## LiAgGeF6 in P-31c
r2SCAN results
E_ST(h⁺): 1.22 eV
STH level depth: 2.65 eV

## Rb2CdBr2F2 in I4/mmm
r2SCAN+rVV10 results
E_ST(h⁺): 0.54 eV
STH level depth: 1.44 eV

## Li3VO4 in Pmn2_1
r2SCAN results
E_ST(h⁺): 0.62 eV
STH level depth: 1.77 eV

## Ba10(AsO4)6(O2) in P-3
r2SCAN results
E_ST(h⁺): 1.37 eV
STH level depth: 2.66 eV
energy level above the VBM of a hole self-trapped on O: 2.66 eV